Simulation summary

YS2 (space group P21/c), (001) surface, 15.4 Å film; DFT (LDA); VBM depth below vacuum 5.41 eV
Si7C (space group #121), (100) facet, 7.8 Å thick film; HISS; VBM depth below vacuum 5.13 eV
CuFrO2 (space group #63), (100) facet, 13.7 Å thick film; DFT-HSE06; VBM depth below vacuum 4.76 eV
trigonal lithium hexafluorozirconate, (10-11) facet, 6.3 Å thick film; DFT (LDA); VBM depth below vacuum 10.03 eV
RhSrO6I (space group #149), (11-20) facet, 10.4 Å thick film; r2SCAN+rVV10; VBM depth below vacuum 5.79 eV
HPbOI (space group C2/m), sheet, 1 layer; DFT-HSE06; VBM depth below vacuum 6.19 eV
AsP (space group #12), 2D sheet, 2 ML; HSE06+D3(BJ); VBM depth below vacuum 5.64 eV
SrBiBS4 (space group C2/m), (110) surface, 11.2 Å film; DFT-PBEsol; VBM depth below vacuum 5.37 eV
Sb6S3Se2Te4 (space group #8), 2D sheet, 2 ML; r2SCAN+D3(BJ) (remark: doubtful); VBM depth below vacuum 4.99 eV
ScBN2 (space group P3m1), (11-20) surface, 9.1 Å film; vdW-DF-cx; VBM depth below vacuum 2.39 eV
K2AgCoH6 (space group P-3m1), (11-20) surface, 8.4 Å film; HLE17; VBM depth below vacuum 4.99 eV
BiNbO4 (bismuth niobate) (space group #36), (110) facet, 11.3 Å thick film; DFT-PBEsol; VBM depth below vacuum 6.39 eV
Zr3Hf2S7Se3, 2D sheet; HSE12s; VBM depth below vacuum 6.65 eV
HfSSe (space group #15), 2D sheet, number of layers: 1; rev-vdW-DF2; VBM depth below vacuum 6.02 eV
PtCaAs (space group #26), (110) facet, 11.7 Å thick film; DFT-PBEsol; VBM depth below vacuum 3.80 eV
SrAgBiSe3 (space group P21/m), (010) surface, 10.4 Å film; DFT (LDA); VBM depth below vacuum 5.61 eV